## Si-O bond breaking by HF2⁻(aq) in SiO2 modeled as a Si(OSiH3)(OH)2-OH cluster, 3 further explicit waters, etchant at 1 mol/L, associative path
PBE0-D3(BJ)/SMD//B3LYP-D4 results
remark: this method missed its lab check
effective activation Gibbs energy at 25 °C (maximum rise above the lowest preceding minimum, reactants included): 49.2 kJ mol⁻¹
log10 k (Eyring, per bond, k in s⁻¹, 25 °C, 1 M etchant): 4.2

## the aqueous cleavage of the Si-Si bond of Si(SiH3)2(OH)-SiH3 (a cluster model of silicon) by F⁻, 2 further explicit waters, etchant at 1 mol/L, associative path
LC-ωPBE-D3(BJ)/SMD//B3LYP-D4 results
remark: this method missed its lab check
effective activation Gibbs energy at 25 °C (maximum rise above the lowest preceding minimum, reactants included): 67.5 kJ mol⁻¹
log10 k (Eyring, per bond, k in s⁻¹, 25 °C, 1 M etchant): 1.0